First-principles data

Within r²SCAN's bands fitted to HSE06's (with spin-orbit coupling), orthorhombic Ba2ZnAs2 in Ibam is found to have an energy gap E_g of the band structure used, at the HSE06+SOC level of 1.11 eV. ZrS2 in P-3m1 was studied in r²SCAN's bands fitted to HSE06's (with spin-orbit coupling), where its energy gap E_g of the band structure used, at the HSE06+SOC level equals 1.36 eV. Ca3Ti2O7 in Cmc21 was studied in r²SCAN's bands fitted to HSE06's (with spin-orbit coupling), where its energy gap E_g of the band structure used, at the HSE06+SOC level equals 4.06 eV. BaSiP2 in C2/c (temperature: 600, bands: hse06, carriers: holes, doping: 19) was studied in r²SCAN's bands fitted to HSE06's (with spin-orbit coupling), where its energy gap E_g of the band structure used, at the HSE06+SOC level equals 1.42 eV.